Computed values

[HSE] Sr4TaSbN2O6 (Amm2): ΔE_mix vs. Cmcm Sr2TaNO3 and Cmcm Sr2SbNO3 = -28.25 meV per atom